{"formula": "amorphous indium gallium oxide with an atomic In:Ga ratio of 1:5", "case": "O vacancy holding one H (charge 0; as H on metal; the missing O was bonded to 3 Ga; nearest metals Ga at 1.7 Å, Ga at 1.9 Å, Ga at 2.2 Å, In at 3.1 Å and Ga at 3.4 Å)", "xc": "LAK on r2SCAN geometries", "remark": "not checked against measurements; a learned potential made the glass; this form is never the stable one in HSE06", "root-mean-square width of the entire electron spin resonance spectrum arising from indium, gallium and hydrogen hyperfine interactions [mT]": 676.6, "second-moment width √M2 of the full In, Ga and H ESR hyperfine envelope omitting the nucleus with the largest share of M2 [mT]": 9.8, "spin participation ratio (as a fraction of a cell of about 180 atoms)": 0.028}
{"formula": "gas-phase reaction S(OiPr)2 → S(OiPr) + OiPr", "xc": "a collision-limit estimate on PBE0-D3(BJ)", "remark": "not checked against measurements", "upper limit of log10 k∞ (k∞ in s⁻¹) at 200 °C": -7.9, "upper limit of log10 k∞ (k∞ in s⁻¹) at 300 °C": -2.9, "upper limit of log10 k∞ (k∞ in s⁻¹) at 400 °C": 0.6}
{"formula": "amorphous SiO2 with 4.1 OH per nm²", "case": "reaction O-H* + HfCl4 → O-HfCl3* + HCl at a full inhibitor layer of (3-aminopropyl)triethoxysilane (bound by APTES + H* → SiC7H18NO2* + C2H6O; 1.4 per nm²), less one molecule per cell,, 1.45 nm² cell, gas at 10 Pa", "xc": "transition-state theory on ωB97M-V//r2SCAN+rVV10", "remark": "not checked against measurements; one patch of a glass that a learned potential made; the slab has a lower form; with estimated vibrations", "Arrhenius activation energy of the reaction from the adsorbed state at 250 °C [eV]": 0.87, "log10[k(250 °C)/s⁻¹] for the adsorbed precursor state reacting": 4.7, "log10 of the backward rate constant (s⁻¹) at 250 °C": 12.4, "log10 of the reactive uptake coefficient at 250 °C": 0.0}
{"formula": "Mo3Al", "sg": "Pm-3n", "case": "randomly placed Al vacancies, 6.2 per 100 lattice sites, or 25% of the Al sites", "xc": "r2SCAN on PBEsol geometries", "approximate Al share of the projected DOS at the Fermi level [%]": 0.0, "approximate Mo share of the projected DOS at the Fermi level [%]": 100}